Q: What does HSE06 give for SrCuBiTe3 (space group P21/m)?
A: The computed E_g (direct) is 1.386 eV.

Q: What does WC give for AuInGa2 (space group P4/mmm) (lattice parameters set to AuInSn2 values) (remark: doubtful)?
A: The mean Fermi speed is 8.011 10⁵ m/s.

Q: What does DD-r2SCANH give for YNaSSe (space group Cmm2) (lattice parameters set to YAgSSe values)?
A: The computed E_g (direct) is 3.436 eV.

Task: estimate the LDA+U result for KGdTe2 (space group R-3m) (uniaxial strain ∥ [0001]: +1.6%).
Answer: highest spin magnetic moment among all atomic sites 6.898 μ_B

Task: estimate the LDA result for BaSrPBr (space group R3m).
Answer: computed band-gap energy 1.50 eV

Q: What does LDA+U give for CuF3 (space group C2/m) (-2.4% biaxial strain in (001), no Poisson relaxation)?
A: The highest spin magnetic moment among all atomic sites is 1.083 μ_B.

Q: What does MACE-MPA-0 (machine-learned potential) give for VNb5 (space group Cmmm) (P = 7.5 GPa)?
A: The cell volume per atom is 16.8 Å³/atom.

Task: estimate the HSE06 result for Na2PtSe2 (space group Cmc21) (uniaxial strain ∥ [010]: +2.4%).
Answer: cell volume per atom 23.0 Å³/atom

Q: What does rev-vdW-DF2 give for Ba3InO5 (space group I4/mcm)?
A: The DOS near E_F (about ±0.4 eV) is 1.098 states/eV per atom.

Task: estimate the optB88-vdW result for W2NiAl3 (space group R-3m).
Answer: cell volume per atom 14.0 Å³/atom

Q: What does PBEsol give for Nb2VMo (space group C2)?
A: The DOS near E_F (about ±0.4 eV) is 1.095 states/eV per atom, the highest Gamma-point phonon wavenumber of the calculated cell is 253.9 cm⁻¹ and the mixing enthalpy with respect to Immm V3Mo and Immm Nb3Mo is 35.96 meV/atom.

Task: estimate the r2SCAN result for TaGeSi (space group Fdd2).
Answer: DOS near E_F (about ±0.2 eV) 0.249 states/eV per atom, direction-averaged Drude plasma frequency 3.943 eV and direction-averaged resistivity scaling figure of merit (ρ_0λ) 21.27 10⁻¹⁶ Ω m²

Q: What does PBEsol give for PoAlGaO4 (space group I-4m2)?
A: The lowest optical phonon frequency at Γ (imaginary shown as negative) is 40.15 cm⁻¹.

Q: What does PBEsol give for ordered BaTeSe0.5S0.5 (space group P1) (remark: doubtful: the k-mesh, or the interpolation on it, may be too coarse)?
A: The computed band-gap energy is 0.21 eV.

Q: What does PET-MAD-S 1.6 (machine-learned potential) give for Ti2Ru3Bi2 (space group R3m) (remark: without LO-TO splitting)?
A: The highest phonon wavenumber at q = 0 (without LO–TO splitting) is 255 cm⁻¹.

Task: estimate the vdW-DF-cx result for Mn2IrB2 (space group Cmmm) (remark: doubtful: it includes the strain energy of another functional's geometry).
Answer: ΔE_f -0.35 eV/atom

Q: What does PBEsol give for AlIn3Ga2As2P4 (space group C2)?
A: The ΔE_f is -0.29 eV/atom.

Q: What does r2SCAN give for Ag3Zn (space group Pm-3m)?
A: The density is 9.789 g/cc, the average distance from each atom to its closest neighbor is 2.857 Å, the unit-cell edge length a is 4.041 Å and the Zn-site bond length averaged over the 12 nearest neighbours is 2.857 Å.

Task: estimate the r2SCAN+D3(BJ) result for O (space group P3221) (remark: without LO-TO splitting).
Answer: highest phonon wavenumber at q = 0 (without LO–TO splitting) 1020 cm⁻¹

Q: What does r2SCAN-L give for Ti3Cu2Al (space group P4/mmm)?
A: The DOS near E_F (about ±0.2 eV) is 1.057 states/eV per atom.

Q: What does r2SCAN give for CaZn4 (space group I4/mmm) (lattice parameters set to CaAl4 values)?
A: The average distance from each atom to its closest neighbor is 2.763 Å and the mean first-shell distance ⟨R⟩ for the Zn site is 2.628 Å.

Task: estimate the HISS result for ordered CuIn0.5Al0.5S2 (space group I-42m).
Answer: B_0 80 GPa

Q: What does r2SCAN+rVV10 give for ordered Cs1.5K0.5Pb2O3 (space group R3)?
A: The average electron effective mass is 0.39 mₑ.

Q: What does PBEsol give for Al6PSb5 (space group P3m1) (remark: doubtful: the gap is so narrow that the bands may be crossed or inverted)?
A: The computed E_g (direct) is 0.120 eV.

Q: What does r2SCAN give for ZnCd2Se3 (space group Cc) (remark: doubtful)?
A: The static ε_r is 10.0.

Task: estimate the HSE06 result for Pd3In (space group Pm-3m) (+1.5% biaxial strain in the (111) plane) (remark: doubtful: the k-mesh, or the interpolation on it, may be too coarse).
Answer: DOS near E_F (about ±0.2 eV) 0.484 states/eV per atom

Q: What does LDA give for BaCuBSe3 (space group C2/m) (remark: doubtful: it includes the strain energy of another functional's geometry)?
A: The ΔE_f is -0.66 eV/atom.

Task: estimate the r2SCAN result for CoP2O6 (space group P-31m) (remark: not the ground state).
Answer: lowest optical phonon frequency at Γ (imaginary shown as negative) 213.6 cm⁻¹

Q: What does PBEsol give for rocksalt MgSe (space group Fm-3m) (uniaxial strain ∥ [001]: +2.4%)?
A: The strain energy E_s is 3.676 meV/atom and the uniaxial stress (+ tensile, − compressive) is 2.376 GPa.

Q: What does Stillinger-Weber (force field) give for ordered CdS0.25Se0.25Te0.5 (space group P3m1)?
A: The B_0 is 48 GPa.

Task: estimate the mTASK result for AgCuSc2S4 (space group I-42m).
Answer: computed band-gap energy 2.10 eV

Q: What does HSE06 give for ordered MgS0.25Se0.5Te0.25 (space group P-4m2) (uniaxial strain ∥ [110]: +1.6%)?
A: The computed band-gap energy is 2.87 eV.